DFT results

At the r²SCAN level, Ag₅F₄O [I4/m, no. 87] shows a plasma frequency of 1.68 eV, an RMS Fermi velocity of 1.89 ×10⁵ m/s, a bulk resistivity × electron mean free path of 34.8 ×10⁻¹⁶ Ω m², a minimum plasma energy ħω_p of 0.82 eV, a largest intraband plasma frequency of 2.66 eV and a ρλ product along the best axis of 13.9 ×10⁻¹⁶ Ω m². At the r²SCAN level, B₁₆Ir₁₉Mg₁₀ [I-43m, no. 217] shows a plasma frequency of 2.05 eV, an RMS Fermi velocity of 2.79 ×10⁵ m/s and a bulk resistivity × electron mean free path of 35.4 ×10⁻¹⁶ Ω m². At the r²SCAN level, InLa₂Zn₂ [Cmmm, no. 65] shows a plasma frequency of 3.61 eV, an RMS Fermi velocity of 3.82 ×10⁵ m/s, a bulk resistivity × electron mean free path of 15.4 ×10⁻¹⁶ Ω m², a minimum plasma energy ħω_p of 3.08 eV, a largest intraband plasma frequency of 4.25 eV and a ρλ product along the best axis of 11.0 ×10⁻¹⁶ Ω m². At the r²SCAN level, CaGe₄Rh₄Y [P4/mmm, no. 123] shows a plasma frequency of 3.92 eV, an RMS Fermi velocity of 5.04 ×10⁵ m/s, a bulk resistivity × electron mean free path of 17.7 ×10⁻¹⁶ Ω m², a minimum plasma energy ħω_p of 3.50 eV, a largest intraband plasma frequency of 4.66 eV and a ρλ product along the best axis of 14.7 ×10⁻¹⁶ Ω m². According to r²SCAN, Pd4Cu3Sb2 [C2/m] has a plasma frequency of 5.30 eV, an RMS Fermi velocity of 6.50 ×10⁵ m/s, a bulk resistivity × electron mean free path of 12.1 ×10⁻¹⁶ Ω m², a minimum plasma energy ħω_p of 4.56 eV, a largest intraband plasma frequency of 6.27 eV and a ρλ product along the best axis of 8.89 ×10⁻¹⁶ Ω m². According to r²SCAN, Co₄GaGe₃La₂ [P-4m2, no. 115] has a plasma frequency of 1.87 eV, an RMS Fermi velocity of 1.82 ×10⁵ m/s, a bulk resistivity × electron mean free path of 28.4 ×10⁻¹⁶ Ω m², a minimum plasma energy ħω_p of 1.37 eV, a largest intraband plasma frequency of 2.08 eV and a ρλ product along the best axis of 24.1 ×10⁻¹⁶ Ω m². At the r²SCAN level, NiS₈Zr₄ [C2/m, no. 12] shows a plasma frequency of 1.35 eV, an RMS Fermi velocity of 2.21 ×10⁵ m/s, a bulk resistivity × electron mean free path of 66.3 ×10⁻¹⁶ Ω m², a minimum plasma energy ħω_p of 1.13 eV, a largest intraband plasma frequency of 1.58 eV and a ρλ product along the best axis of 46.4 ×10⁻¹⁶ Ω m². At the r²SCAN level, Co₂Ir₃ [R-3m, no. 166] shows a plasma frequency of 6.48 eV, an RMS Fermi velocity of 4.63 ×10⁵ m/s, a bulk resistivity × electron mean free path of 6.10 ×10⁻¹⁶ Ω m², a minimum plasma energy ħω_p of 3.65 eV, a largest intraband plasma frequency of 7.51 eV and a ρλ product along the best axis of 4.68 ×10⁻¹⁶ Ω m². At the r²SCAN level, LuS₄Y₃ [C2/m, no. 12] shows a plasma frequency of 6.14 eV, an RMS Fermi velocity of 8.30 ×10⁵ m/s, a bulk resistivity × electron mean free path of 11.4 ×10⁻¹⁶ Ω m², a minimum plasma energy ħω_p of 5.71 eV, a largest intraband plasma frequency of 6.35 eV and a ρλ product along the best axis of 10.8 ×10⁻¹⁶ Ω m². According to r²SCAN, Y3Rh7Cu2 [R-3m] has a plasma frequency of 3.09 eV, an RMS Fermi velocity of 3.21 ×10⁵ m/s, a bulk resistivity × electron mean free path of 18.2 ×10⁻¹⁶ Ω m², a minimum plasma energy ħω_p of 1.74 eV, a largest intraband plasma frequency of 3.57 eV and a ρλ product along the best axis of 14.0 ×10⁻¹⁶ Ω m². At the r²SCAN level, AlGa₂Sc₃ [Cmmm, no. 65] shows a plasma frequency of 3.53 eV, an RMS Fermi velocity of 4.78 ×10⁵ m/s, a bulk resistivity × electron mean free path of 20.4 ×10⁻¹⁶ Ω m², a minimum plasma energy ħω_p of 3.43 eV, a largest intraband plasma frequency of 3.58 eV and a ρλ product along the best axis of 19.6 ×10⁻¹⁶ Ω m². According to r2SCAN+U, Fe₂O₉Sr₃Ti [P-3m1, no. 164] has a plasma frequency of 1.37 eV, an RMS Fermi velocity of 3.32 ×10⁵ m/s, a bulk resistivity × electron mean free path of 100 ×10⁻¹⁶ Ω m², a minimum plasma energy ħω_p of 1.28 eV, a largest intraband plasma frequency of 1.41 eV and a ρλ product along the best axis of 94.6 ×10⁻¹⁶ Ω m².